First-principles data

When CuZn2AlSe4 (P-42c) is calculated with r2SCAN+rVV10, the volume is 21.9 Å³/atom.

When CsCdTl3 intermetallic (I4mm) is calculated with r²SCAN, the density is 8.01 g/cm³, the cohesive energy is 1.70 eV/atom and the states at Fermi level is 0.64 per eV per atom.

When CIPSe (P-31c) is calculated with HSE, the calculated band gap is 1.30 eV.

We ran r²SCAN on titanium monohydride (Fm-3m) and found that its volume is 9.1 Å³/atom.

When Cu2B3PS4 (P1) is calculated with GGA-PBE, the density is 3.83 g/cm³, the energy above competing phases is 94 meV/atom and the cohesive energy is 4.42 eV/atom.

When potassium molybdenum chloride (KMoCl6) (C2) is calculated with r2SCAN+U+rVV10, the net moment is 0.00 μB/atom.

When MgO2H2(O2) (P2_1/c) is calculated with HSE, the calculated least direct gap is 5.45 eV.

We ran GGA-PBE on CaYAlO4 (I4mm) and found that its volume is 11.4 Å³/atom.